crystal & space group & system & theory & remark & result \\
\hline
C & Fd-3m, #227 & Cl_C defect, charge -2, spin 1/2, about Cs symmetry, nucleus: C with 3 C at 1.48 to 1.49 Å and 1 Cl at 2.06 Å, with the most spin & HSE & - & isotropic HFCC for ¹³C 181 MHz; b(¹³C) (where A∥ = a + 2b) 61.0 MHz; N↑ − N↓ in the atom's Voronoi cell 0.510 electrons; PAW-sphere s spin population of the atom 0.035 electrons; p contribution to the site's PAW-sphere spin magnetisation 0.332 electrons \\
4H-SiC & - & P_Si-H_i associate, 4H polytype, charge +1, spin 1/2, on the hexagonal site of Si, about C3v symmetry, nucleus: C with 4 Si at 1.86 to 1.89 Å, 4.36 Å from the atom with the most spin, mean of 3 alike & DD-PBE0 on HSE06 geometries & this charge is never the stable one & isotropic HFCC for ¹³C 16.3 MHz; b(¹³C) (where A∥ = a + 2b) 2.20 MHz; N↑ − N↓ in the atom's Voronoi cell 0.021 electrons \\
alpha-quartz SiO2 & - & Al_Si-C_Si associate, charge +1, spin 1, about C1 symmetry, nucleus: C with 3 O at 1.25 to 1.29 Å, part of the defect, 2.52 Å from the atom with the most spin & HSE & - & isotropic HFCC for ¹³C -0.17 MHz; b(¹³C) (where A∥ = a + 2b) 0.45 MHz; N↑ − N↓ in the atom's Voronoi cell -0.002 electrons \\
beta-Ga2O3 & C2/m, #12 & C_O-N_O associate, charge 0, spin 1/2, on the O site with 3 Ga at a mean 1.87 Å and the O site with 3 Ga at a mean 1.87 Å, about Cs symmetry, nucleus: C with 1 N at 1.43 Å and 3 Ga at 2.01 to 2.06 Å, part of the defect and with the most spin & r2SCAN on HSE06 geometries & this charge is never the stable one; in a test radical the isotropic part was over 25% off the all-electron value & isotropic HFCC for ¹³C 87.4 MHz; b(¹³C) (where A∥ = a + 2b) 50.4 MHz \\
alpha-Al2O3 & R-3c & interstitial C, charge +1, spin 1/2, about C1 symmetry, nucleus: C with 2 O at 1.37 to 1.45 Å and 1 Al at 1.86 Å, part of the defect and with the most spin & DD-PBE0 on HSE06 geometries & this charge is never the stable one & isotropic HFCC for ¹³C 164 MHz; b(¹³C) (where A∥ = a + 2b) 88.3 MHz; N↑ − N↓ in the atom's Voronoi cell 0.733 electrons \\
Si & - & C_i-C_i associate, charge -1, spin 1/2, about Cs symmetry, nucleus: C with 3 Si at 1.79 to 1.86 Å, part of the defect and with the most spin & r2SCAN on HSE06 geometries & in a test radical the isotropic part was over 25% off the all-electron value & isotropic HFCC for ¹³C 98.4 MHz; b(¹³C) (where A∥ = a + 2b) 51.1 MHz \\